{"formula": "tetragonal SnZn₂Ir₄Zr", "sg": "P4/mmm, no. 123", "xc": "DFT-r2SCAN", "average Zr Bader charge [e]": 1.84, "average Ir Bader charge [e]": -0.98, "average Zn Bader charge [e]": 0.54, "average Sn Bader charge [e]": 0.99}